Formula & System & Method & Remark & Result \\
\hline
hydroxylated (0001) surface of hexagonal La₂O₃ with 10.0 OH groups per nm² & surface O atom (bonded to H and 2 La, and to Hf of the adsorbate; 0.2 Å above the adsorbate-free surface's top heavy atom) beside the adsorbed product of the step O-Hf(NEtMe)3* + H2O → O-Hf(NEtMe)2(OH)* + HNEtMe (earlier: Hf(NEtMe)4 binds at O-H and loses NEtMe as HNEtMe), coverage 0.83 per nm² & PBEsol ΔSCF on r2SCAN+rVV10 geometries & its lab check passed, but had no case like this; one of several forms of this termination; the surface is metastable, as it has a lower form; the substrate's O line converged slowly; the product may have lower forms; a little less sure, as it converged slowly & O 1s binding energy shift relative to the substrate peak 2.72 eV \\
bilayer of a-HfO₂ on top of a-In₃GaZn₂O₈ & O atom (bonded to 1 O at 1.45 Å and 2 Hf at 2.05 to 2.23 Å; bonded to the added O; 0.9 Å into the amorphous HfO2 from the interface) at interstitial O (charge 0; 1.0 Å into the amorphous HfO2 from the interface) in a stack & r2SCAN ΔSCF on HSE06 geometries & atoms' shifts narrowly missed their lab check; one small model of the interface & O 1s core-electron binding energy shift (ΔCEBE), zeroed at the interior average of the amorphous HfO₂ film without the defect 1.89 eV \\
bilayer of a-HfO₂ on top of a-InGaZnO₄ & O atom (bonded to 2 Zn at 1.87 to 2.12 Å, 1 Ga at 1.90 Å and 1 In at 2.29 Å; 4.5 Å from the defect's centre; 1.4 Å into the amorphous InGaZnO4 from the interface) at an O vacancy (charge +2; 2.4 Å into the amorphous InGaZnO4 from the interface) in a stack & PBEsol ΔSCF on HSE06 geometries & atoms' shifts narrowly missed their lab check; one small model of the interface; includes a wider rearrangement of the stack; atoms move off their sites & O 1s core-electron binding energy shift (ΔCEBE), zeroed at the interior average of the amorphous InGaZnO₄ film without the defect 0.23 eV; initial-state component of the O 1s binding-energy shift, referenced to the average peak position inside the pristine a-InGaZnO₄ 0.27 eV; O 1s final-state shift, referenced to the mean peak position in the interior of the pristine amorphous InGaZnO₄ -0.04 eV \\
amorphous oxide of In and Zn in the atomic ratio 2:1 & O atom (of a hydroxyl; neighbours Zn at 1.91 Å (which has 4 O), In at 2.30 Å (6 O); H at 0.976 Å; 0.98 Å from the defect) at interstitial H (charge +1; as a hydroxyl; nearest metals Zn at 2.4 Å, In at 2.6 Å, In at 2.8 Å, In at 2.9 Å and In at 3.0 Å) & HSE06 ΔSCF on r2SCAN geometries & a learned potential made the glass; the structure isn't a minimum in HSE06; without the cell's charged background, about 0.2 eV higher per unit of positive charge & O 1s binding energy relative to the average for oxygen in the defect-free film 1.27 eV \\
amorphous In-Ga-Zn oxide (In:Ga:Zn = 5:1:6) & O atom (neighbours In at 2.03 Å (which has 5 O), In at 2.08 Å (3 O), In at 2.09 Å (5 O); 2.55 Å from the defect) at an O vacancy (charge 0; the missing O was bonded to 3 In; nearest metals In at 1.5 Å, In at 2.2 Å, In at 2.6 Å, In at 3.5 Å and Zn at 3.5 Å) & HSE06 ΔSCF on r2SCAN geometries & not checked against measurements; a learned potential made the glass; includes a lasting rearrangement of the glass & O 1s binding energy relative to the average for oxygen in the defect-free film -0.32 eV \\
low-density a-InGaZnO₄ model with ρ = 5.24 g·cm⁻³ & O atom (of those within 4 Å) whose 1s level changes most at an O vacancy (charge 0) & LAK ΔSCF on r2SCAN geometries & not checked against measurements; a learned potential made the glass; some sites aren't minima in HSE06; some sites include a lasting rearrangement of the glass & mean O 1s core-level binding-energy shift over the 8 sites bonded to 1 In, 1 Ga and 1 Zn (relative to the O mean in the defect-free film) -0.37 eV \\
amorphous indium gallium zinc oxide with an atomic ratio of In:Ga:Zn = 1:4:1 & O atom (neighbours Ga at 1.87 Å (which has 3 O), Zn at 2.08 Å (4 O), In at 2.17 Å (5 O), Ga at 2.29 Å (5 O); 2.87 Å from the defect) at an O vacancy holding two H (charge 0; as two H on metals; the missing O was bonded to 3 Ga; nearest metals Ga at 2.1 Å, Ga at 2.3 Å, Ga at 2.9 Å, Zn at 3.0 Å and Ga at 3.2 Å) & r2SCAN ΔSCF & not checked against measurements; a learned potential made the glass; includes a lasting rearrangement of the glass & O 1s binding energy relative to the average for oxygen in the defect-free film -0.11 eV \\
bare W(110) slab & O atom (bonded to 2 H, and to W of the surface) of intact adsorbed H2O, coverage 0.88 per nm² & r2SCAN ΔSCF on r2SCAN+rVV10 geometries & not checked against measurements & work-function-corrected O 1s binding energy shift vs. O with 2 bonded H neighbours in H₂O vapour (Φ of the adsorbate-free surface added) -1.25 eV; O 1s binding-energy shift excluding final-state relaxation, with the pre-adsorption surface work function added (reference: O bonded to 2 H in gas-phase H₂O) 2.67 eV; final-state (FS) term of the O 1s CLS (ref. O bound to 2 H in H₂O gas, adsorbate-free surface WF added) -3.92 eV \\
GaN/SiO₂ heterostructure formed on the polar surfaces of GaN & O atom (bonded to 2 Si at 1.60 to 1.62 Å with an angle of 153°; 3.3 Å from the defect's centre; 3.0 Å into the amorphous SiO2 from the interface at the Ga face (0001) of GaN) at a Ga dangling bond (backed by three N) with added F (charge 0; at the interface at the Ga face (0001) of GaN) in a stack & HSE06 ΔSCF & atoms' shifts narrowly missed their lab check; one small model of the interface & O 1s core-level shift (CLS) referenced to the same atom in the defect-free cell -0.22 eV \\
bilayer of a-Al₂O₃ on top of a-In₃GaZn₂O₈ & O atom (bonded to 1 H at 0.97 Å and 3 Al at 1.91 to 1.99 Å; bonded to the added H; 4.6 Å into the amorphous Al2O3 from the interface) at interstitial H (charge +1; 3.6 Å into the amorphous Al2O3 from the interface) in a stack & r2SCAN ΔSCF on HSE06 geometries & atoms' shifts narrowly missed their lab check; one small model of the interface; includes a wider rearrangement of the stack & O 1s core-electron binding energy shift (ΔCEBE), zeroed at the interior average of the amorphous Al₂O₃ film without the defect 2.31 eV \\
amorphous Ga-Zn oxide (Ga:Zn = 5:1) & O atom (neighbours Ga at 1.88 Å (which has 5 O), Ga at 1.90 Å (4 O), Ga at 1.98 Å (6 O), Zn at 2.48 Å (4 O); 2.59 Å from the defect) at interstitial H (charge -1; as H on metal; nearest metals Zn at 1.7 Å, Ga at 1.7 Å, Zn at 2.5 Å, Ga at 2.9 Å and Ga at 3.1 Å) & HSE06 ΔSCF on r2SCAN geometries & not checked against measurements; a learned potential made the glass; usually not the lowest form at this charge; without the cell's charged background, about 0.2 eV higher per unit of positive charge & O 1s binding energy relative to the average for oxygen in the defect-free film -1.11 eV \\
bilayer of a-HfO₂ on top of a-Al₂O₃ & O atom (bonded to 4 Hf at 2.11 to 2.83 Å; 4.6 Å from the defect's centre; 5.9 Å into the amorphous HfO2 from the interface) at an O vacancy (charge +2; 5.1 Å into the amorphous HfO2 from the interface) in a stack & HSE06 ΔSCF & atoms' shifts narrowly missed their lab check; one small model of the interface; includes a wider rearrangement of the stack & O 1s core-electron binding energy shift (ΔCEBE), zeroed at the interior average of the amorphous HfO₂ film without the defect 0.01 eV \\